Computed values

[r2SCAN on r2SCAN+rVV10 geometries] (101) surface of α-cristobalite SiO2 with a single-silanol density of 4.9 nm⁻², adsorbed product of the step O-H* + SbBr3 → O-SbBr2* + HBr, at a coverage of 0.61/nm² (remark: the product may have lower forms): E_vac(with adsorbate) − E_vac(without adsorbate) = 0.09 eV